Simulation summary

crystal; symmetry; system; method; result
Mg4GaPb5; P4/mmm; on the lattice of Mg4GaSn5; mBEEF; density of states within about 0.2 eV of the Fermi level 0.378 states/eV per atom
LaZnGeI; R-3m; -; HSE06+D3; "lattice constant a 4.343 Å; lattice constant c 43.35 Å; density 5.681 g/cm³; mean distance to the nearest neighbour 2.869 Å; shortest distance from Zn to its first shell of neighbours 2.597 Å; longest distance from Zn to its first shell of neighbours 2.635 Å"